Computed values

1. amorphous HfO$_{2}$ (6.7 OH per nm²) after substitution of F for OH at 6.7 per nm², recoil ejection of HfF from the surface, kick along the outward normal to the group HfF as a whole with ligands that it shared with its neighbours, which has 4 Hf-O, 2 Hf-F and 1 F-Hf bonds to the surface and whose Hf lies 3.49 Å below the highest atom, 1.19 nm² cell at 0 K, one trajectory after a recoil of 25.7 eV, the departing fragment being the kicked atoms with any ligands that hung on them, less any that have broken away: r2SCAN molecular dynamics (remark: a learned potential made the glass) kinetic energy of the departing fragment along the surface normal at t = 10.27 fs 23.55 eV, kinetic energy of the departing fragment along the surface normal at t = 21.75 fs 19.22 eV, kinetic energy of the departing fragment along the surface normal at t = 34.23 fs 15.13 eV, kinetic energy of the departing fragment along the surface normal at t = 47.89 fs 12.62 eV, kinetic energy of the departing fragment along the surface normal at t = 61.44 fs 11.08 eV, kinetic energy of the departing fragment along the surface normal at t = 78.47 fs 7.54 eV
2. β-Si3N4(0001) with 6.0 NH2 and 6.0 NH per nm², then modified (NH2 replaced by Br: 0.7 per nm²), recoil ejection of SiBr from the surface, kick along the outward normal to the group SiBr as a whole, which has 3 Si-N bonds to the surface and whose Si lies 2.30 Å below the highest atom, 1.50 nm² cell at 0 K, one trajectory after a recoil of 64.16 eV, the departing fragment being the kicked atoms with any ligands that hung on them, less any that have broken away: r2SCAN molecular dynamics kinetic energy of the departing fragment along the surface normal at t = 5.05 fs 61.74 eV, kinetic energy of the departing fragment along the surface normal at t = 10.12 fs 57.28 eV, kinetic energy of the departing fragment along the surface normal at t = 15.23 fs 53.58 eV, kinetic energy of the departing fragment along the surface normal at t = 20.34 fs 50.94 eV, kinetic energy of the departing fragment along the surface normal at t = 25.47 fs 49.11 eV, kinetic energy of the departing fragment along the surface normal at t = 30.62 fs 47.33 eV
3. H-terminated Si(100)-(2×1) (initially one H per dimer atom) with 1.7 H atoms per nm² replaced by Br, recoil ejection of SiBr from the surface, kick along the outward normal to the group SiBr as a whole, which has 3 Si-Si bonds to the surface and whose Si lies 2.08 Å below the highest atom, 1.18 nm² cell at 0 K, one trajectory after a recoil of 19.06 eV, the departing fragment being the kicked atoms with any ligands that hung on them, less any that have broken away: r2SCAN molecular dynamics kinetic energy of the departing fragment along the surface normal at t = 9.02 fs 18.09 eV, kinetic energy of the departing fragment along the surface normal at t = 18.4 fs 15.97 eV, kinetic energy of the departing fragment along the surface normal at t = 28.02 fs 13.76 eV, kinetic energy of the departing fragment along the surface normal at t = 37.97 fs 12.39 eV, kinetic energy of the departing fragment along the surface normal at t = 50.03 fs 11.19 eV, kinetic energy of the departing fragment along the surface normal at t = 60.82 fs 10.35 eV
4. non-crystalline InGaZnO$_{4}$ with OH, rearranged, then with added HCl at an areal density of 0.9 nm⁻², recoil ejection of InCl from the surface, kick along the outward normal to the group InCl as a whole, which has 5 In-O bonds to the surface and whose In lies 1.94 Å below the highest atom, 1.16 nm² cell at 0 K, one trajectory after a recoil of 10.08 eV, the departing fragment being the kicked atoms with any ligands that hung on them, less any that have broken away: r2SCAN molecular dynamics (remark: may be off, as the trajectory didn't conserve energy well; a learned potential made the glass) kinetic energy of the departing fragment along the surface normal at t = 14.8 fs 8.98 eV, kinetic energy of the departing fragment along the surface normal at t = 29.8 fs 7.28 eV, kinetic energy of the departing fragment along the surface normal at t = 47.8 fs 5.57 eV, kinetic energy of the departing fragment along the surface normal at t = 67.3 fs 3.89 eV, kinetic energy of the departing fragment along the surface normal at t = 94.3 fs 2.18 eV, kinetic energy of the departing fragment along the surface normal at t = 128.8 fs 1.01 eV